Task: estimate the LAK on r2SCAN geometries result for a Zn atom (bonded to 4 O at 1.94 to 2.09 Å) in amorphous multicomponent oxide with In, Ga and Zn cations in a mole ratio of 1:3:6 (melt-quench model no. 4, without defects) (remark: such values missed their lab check; a learned potential made the glass).
Answer: quadrupole coupling C_Q of ⁶⁷Zn 16.8 MHz

Q: What does HSE06 on r2SCAN geometries give for a Zn atom (bonded to 4 O; 3.60 Å from the defect) at interstitial H (charge -1; as a hydroxyl; nearest metals In at 2.5 Å, In at 2.5 Å, In at 2.8 Å, Zn at 2.8 Å and In at 3.0 Å) in amorphous InGaZnO4 (cooled at 270 K/ps) (remark: such values missed their lab check; a learned potential made the glass; metals trap two of the electrons, and in HSE06 such forms are almost never as stable as charge +1)?
A: The quadrupole coupling C_Q of ⁶⁷Zn is 21.6 MHz.